[rev-vdW-DF2] dissociation of adsorbed Ru(acac)2(CO)2 into Ru(CH3C(O)CHC(CH2)O)(acac)(CO)2* and H* over Ru(10-15) at a precoverage of 5.9 CO per nm², 1.69 nm² cell, acac: acetylacetonate (remark: this method missed its lab check on clean surfaces' barriers; any barrier to entering the layer is left out): apparent activation energy relative to the gas-phase reactant = -2.10 eV
[r2SCAN with half a core hole] amorphous ternary oxide containing gallium and zinc in a mole ratio of 1 to 5, O atom (neighbours Zn at 1.88 Å (which has 4 O), Zn at 1.90 Å (4 O), Ga at 1.98 Å (5 O)), quenched sample no. 6, free of defects, convolved with a 1 eV broadening function, energies calibrated on the observed peak of ZnO (remark: not checked against measurements; a learned potential made the glass): O K-edge absorption intensity at the top of peak 1 of 4 (as a cross section) = 0.83 Mb, absolute height of the 2nd of 4 peaks in the oxygen K-edge absorption spectrum = 1.23 Mb, oxygen K-edge X-ray absorption cross section at peak 3 of 4 = 0.47 Mb, O K-edge NEXAFS peak height (absolute cross section, 4th of 4 peaks) = 0.44 Mb
[optB86b-vdW on r2SCAN geometries] cubic cobalt disilicide (Fm-3m), Bi dopant on a Si site (Bi_Si), element-rich limits at μ_i = μ_i(pure element) or where a vacancy formation energy reaches zero, other compounds neglected (remark: not checked against measurements): Bi impurity formation energy in the Co-rich limit, referenced to bulk Bi = 2.52 eV, Bi impurity formation energy in the Si-rich limit, referenced to bulk Bi = 3.20 eV
[HSE] rock-salt PbSe (Fm-3m), interstitial Ti (remark: a lower state may be missing; spin-orbit coupling matters here, and is left out; less sure for a partly filled d or f shell; this method missed its lab check): charge-state transition level (3+/2+) referenced to the VBM = 0.70 eV, charge-state transition level (3+/2+) under the CBM = 0.02 eV
[optB88-vdW//rev-vdW-DF2] decomposition of HI* to H* and I* on the (10-12) surface of NbSi2, Si-terminated and precovered with 9.8 Si per nm², periodic surface cell of 1.53 square nanometres (remark: the same calculation in rev-vdW-DF2 missed its lab check on clean surfaces' barriers; an adsorbed state may be short-lived; no saddle, as the path falls straight to the products; the top lies below the separated reactants or products): proposed-path barrier height above the adsorbed initial state = -0.06 eV
[rev-vdW-DF2] 3-atom Pd nucleus on a substrate-free MoS2 monolayer with one S vacancy for every 16 top S sites, lowest-lying isomer found, unreacted with the support (remark: the same calculation in r2SCAN+rVV10 missed its lab check; each separated part has a vacancy of its own; the flat form isn't level): per-atom dissociation energy of the supported cluster into isolated adatoms = -1.11 eV, E_(N−1) + E_1 − E_N (adsorbed clusters and isolated adatom) = -1.56 eV
[r²SCAN] amorphous Ga-Zn oxide (Ga:Zn = 5:1), Ga atom (bonded to 4 O; 3.05 Å from the defect) at an O vacancy with two H 2.7 and 4.2 Å away (charge +2; as one H on metal and a hydroxyl; the missing O was bonded to 3 Ga; the metals nearest to the vacant site are Ga at 2.0 Å, Ga at 2.1 Å, Ga at 2.4 Å, Ga at 2.8 Å and Ga at 3.4 Å) (remark: not checked against measurements; a learned potential made the glass; without the cell's charged background, about 0.2 eV higher per unit of positive charge; with the core hole its sign may differ): Ga 1s BE shift (initial state only) vs. mean Ga BE of the defect-free film = 0.31 eV, Ga 1s binding energy shift without final-state effects, relative to the same atom in the absence of the defect = -0.06 eV
[LAK on r2SCAN geometries] amorphous indium gallium zinc oxide with an atomic ratio of In:Ga:Zn = 3:1:1, O atom (bonded to 3 In; 3.21 Å from the defect) at interstitial H (charge -1; as H on metal; nearest metals Zn at 1.7 Å, In at 1.8 Å, Zn at 2.8 Å, Ga at 3.1 Å and In at 3.2 Å) (remark: such values missed their lab check; a learned potential made the glass; usually not the lowest form at this charge): ¹⁷O quadrupolar coupling constant C_Q = 4.89 MHz
[HSE06 ΔSCF on r2SCAN+rVV10 geometries] hydroxylated m-HfO2(-111) with terminal and bridging OH coverages of 2.3 and 2.3 nm⁻², C atom (bonded to 3 H and N; one of 4 alike) of intact adsorbed Mo(NtBu)2(NMe2)2, at a coverage of 0.57/nm² (remark: its lab check passed, but had no case like this): E_B(C 1s) (adsorbate-free surface E_vac = 0, calibrated to one experimental line) = 289.90 eV
[r²SCAN] wurtzite CdS, space group P6₃mc (No. 186), doped with Br at 1.39% of the S sites (2.8×10^20 cm^-3), periodically repeated neutral impurity, at the pure host's r2SCAN+rVV10 lattice constants, SOC not included (remark: the same calculation in HSE06 missed its lab check): calculated doping-induced change in the separation of the host-like conduction and valence band edges = -0.010 eV
[HSE] diamond-cubic germanium, Bi-As pair (Bi_Ge–As_Ge), most favourable atomic arrangement for each defect charge (remark: the pair may not be bound): hydrostatic strain-induced shift in formation energy for charge state q = +2 at ΔV/V = -1.5%, with E_F at the valence band maximum = 140 meV, hydrostatic strain-induced shift in formation energy for charge state q = +2 at ΔV/V = +1.5%, with E_F at the valence band maximum = -135 meV, ΔE_f at -2% biaxial strain in the (001) plane, lowest-energy defect orientation, q = +2, E_F = E_VBM = 439 meV, ΔE_f at +2% biaxial strain in the (001) plane, lowest-energy defect orientation, q = +2, E_F = E_VBM = 116 meV, formation energy at -1% strain under [110] uniaxial stress relative to the unstrained crystal, charge state +2, energetically most favourable orientation, Fermi level at the valence band maximum = 192 meV, formation energy at +1% strain under [110] uniaxial stress relative to the unstrained crystal, charge state +2, energetically most favourable orientation, Fermi level at the valence band maximum = 26 meV
[HSE] diamond cubic silicon (Fd-3m), Ni-In pair (Ni_i–In_Si), net spin moment: 1 μB for charge 0, 0 μB for charge -1, metastable defect configuration for charge -1 (remark: such barriers missed their lab check, and real ones can be far lower): classical barrier for electron capture at charge state 0 (configuration-coordinate diagram) = 0.23 eV, Marcus barrier for conduction-band electron capture by the 0 charge state = 0.18 eV, Marcus hole-capture barrier, q = -1 = 1.34 eV